DFT results

4H-carborundum, Nb$_{C}$ center, 4H, C(k) site, q = +2, 1 unpaired e⁻, off-center Nb, no phonon-carrier scattering, n$_{def}$ = 1×10²⁰ cm⁻³ by r2SCAN + T-matrix and Boltzmann transport (remark: this method missed its lab check on dopants that give free carriers; the defect's scattering is probably a little low; leaves out scattering by the defect's spin or reorientation) -> κ$_{L}$ (⊥ c, 300 K) 138 W/m-K, lattice thermal conductivity along the c axis at 300 K 128 W/m-K